Simulation summary

r2SCAN+U run on Mn2Pd3O8 (C2/m) finished: F_vib(50 K) = 69 meV/atom, F_vib(100 K) = 67 meV/atom, F_vib(200 K) = 60 meV/atom, F_vib(298 K) = 45 meV/atom, F_vib(600 K) = -36 meV/atom, F_vib(1000 K) = -199 meV/atom
r²SCAN run on Sm3Si6N11 (P4bm) finished: F_vib(50 K) = 96 meV/atom, F_vib(100 K) = 95 meV/atom, F_vib(200 K) = 89 meV/atom, F_vib(298 K) = 77 meV/atom, F_vib(600 K) = 12 meV/atom, F_vib(1000 K) = -126 meV/atom
r²SCAN run on MoAl12 (Im-3) finished: F_vib(50 K) = 44 meV/atom, F_vib(100 K) = 43 meV/atom, F_vib(200 K) = 32 meV/atom, F_vib(298 K) = 11 meV/atom, F_vib(600 K) = -93 meV/atom, F_vib(1000 K) = -290 meV/atom
r²SCAN run on Ag2MgSiS4 (I-4) finished: F_vib(50 K) = 41 meV/atom, F_vib(100 K) = 36 meV/atom, F_vib(200 K) = 17 meV/atom, F_vib(298 K) = -12 meV/atom, F_vib(600 K) = -140 meV/atom, F_vib(1000 K) = -369 meV/atom
r²SCAN run on Li2BeSiS4 (I-4) finished: F_vib(50 K) = 60 meV/atom, F_vib(100 K) = 58 meV/atom, F_vib(200 K) = 49 meV/atom, F_vib(298 K) = 32 meV/atom, F_vib(600 K) = -58 meV/atom, F_vib(1000 K) = -233 meV/atom
r2SCAN+U run on BiCrWO6 (P42nm) finished: F_vib(50 K) = 65 meV/atom, F_vib(100 K) = 63 meV/atom, F_vib(200 K) = 53 meV/atom, F_vib(298 K) = 36 meV/atom, F_vib(600 K) = -54 meV/atom, F_vib(1000 K) = -228 meV/atom
r²SCAN run on La3AlCrS7 (P21) finished: F_vib(50 K) = 37 meV/atom, F_vib(100 K) = 33 meV/atom, F_vib(200 K) = 16 meV/atom, F_vib(298 K) = -11 meV/atom, F_vib(600 K) = -136 meV/atom, F_vib(1000 K) = -360 meV/atom
r²SCAN run on ZnIn2SnP4 (I-42m) finished: F_vib(50 K) = 39 meV/atom, F_vib(100 K) = 35 meV/atom, F_vib(200 K) = 18 meV/atom, F_vib(298 K) = -9 meV/atom, F_vib(600 K) = -133 meV/atom, F_vib(1000 K) = -355 meV/atom
r²SCAN run on BiScO3 (C2/c) finished: F_vib(50 K) = 57 meV/atom, F_vib(100 K) = 54 meV/atom, F_vib(200 K) = 42 meV/atom, F_vib(298 K) = 23 meV/atom, F_vib(600 K) = -76 meV/atom, F_vib(1000 K) = -264 meV/atom
r²SCAN run on BaMgAsF (P4/nmm) finished: F_vib(50 K) = 32 meV/atom, F_vib(100 K) = 28 meV/atom, F_vib(200 K) = 9 meV/atom, F_vib(298 K) = -20 meV/atom, F_vib(600 K) = -153 meV/atom, F_vib(1000 K) = -388 meV/atom
r2SCAN+U run on FeSiP3O11 (R-3c) finished: F_vib(50 K) = 101 meV/atom, F_vib(100 K) = 100 meV/atom, F_vib(200 K) = 94 meV/atom, F_vib(298 K) = 82 meV/atom, F_vib(600 K) = 16 meV/atom, F_vib(1000 K) = -122 meV/atom
r²SCAN run on Ba4RhO6 (R-3c) finished: F_vib(50 K) = 44 meV/atom, F_vib(100 K) = 41 meV/atom, F_vib(200 K) = 25 meV/atom, F_vib(298 K) = 0.0 meV/atom, F_vib(600 K) = -116 meV/atom, F_vib(1000 K) = -328 meV/atom